[r²SCAN+SOC] Au₄Ag₂CdSn₂ in Cm (remark: doubtful: it includes the strain energy of another functional's geometry): enthalpy of mixing ΔH_mix from the C2/m end members Au₄Ag₂Cd₃ and Au₄Ag₂Sn₃ = 6.436 meV atom⁻¹